Calculated properties

Task: estimate the PBEsol+D3(BJ) result for SrHg2Mg2 (I4/mmm) (remark: doubtful: it includes the strain energy of another functional's geometry).
Answer: E$_f$ -0.41 eV per atom

Q: What does rVV10 give for monoclinic ZrSeTe (C2/m)?
A: The E$_f$ is -1.08 eV per atom.

Q: What does r2SCAN give for tetragonal Ta$_2$Ga (I4/mmm)?
A: The E$_f$ is -0.15 eV per atom.

Q: What does rVV10 give for ScZrP (P4/nmm) (remark: doubtful: it includes the strain energy of another functional's geometry)?
A: The E$_f$ is -0.94 eV per atom.

Task: estimate the PET-OMat-S (machine-learned potential) result for tetragonal Ta$_4$ZrRh (P4/mmm).
Answer: E$_f$ -0.10 eV per atom

Task: estimate the PBEsol result for hexagonal Ti$_4$CuGaC$_2$ (P$\bar{6}$m2).
Answer: E$_f$ -0.64 eV per atom

Q: What does HSE06 give for tetragonal LaRu$_2$P$_2$ (I4/mmm)?
A: The E$_f$ is -1.25 eV per atom.

Q: What does SevenNet-0+D3(BJ) (machine-learned potential) give for As2Se3 (C2/m)?
A: The E$_f$ is -0.14 eV per atom.
When As2Se3 (phase not stated) is measured, the formation enthalpy is -103 kJ/mol, or -0.2135 eV/atom (single crystal, 298.15 K, uncertainty 21 kJ/mol, direct synthesis calorimetry).

Task: estimate the HSE06+D3(BJ) result for trigonal ordered ZrS$_{1.5}$Te$_{0.5}$ (P3m1).
Answer: E$_f$ -1.65 eV per atom

Task: estimate the revTPSS result for tetragonal V$_2$Ru (I4/mmm).
Answer: E$_f$ -0.33 eV per atom

Q: What does OFR2 give for rhombohedral Mo$_3$C$_2$P (R32)?
A: The E$_f$ is -0.20 eV per atom.

Q: What does LAK give for monoclinic PbGe$_2$Cl$_6$ (C2/m) (remark: doubtful: it includes the strain energy of another functional's geometry)?
A: The E$_f$ is -1.12 eV per atom.

Task: estimate the optB86b-vdW result for monoclinic Sc$_2$MoAl$_2$Ga (C2/m) (remark: doubtful: it includes the strain energy of another functional's geometry).
Answer: E$_f$ -0.44 eV per atom

Q: What does r2SCAN give for Ag3Ga3S3Te2Se (P31m) (remark: doubtful: it includes the strain energy of another functional's geometry)?
A: The E$_f$ is -0.15 eV per atom.

Task: estimate the HSE06 result for monoclinic Mg$_2$ZnO$_3$ (C2/m).
Answer: E$_f$ -2.34 eV per atom

Q: What does HSE06 give for monoclinic Cd$_5$ZnSe$_3$STe$_2$ (Cm)?
A: The E$_f$ is -0.71 eV per atom.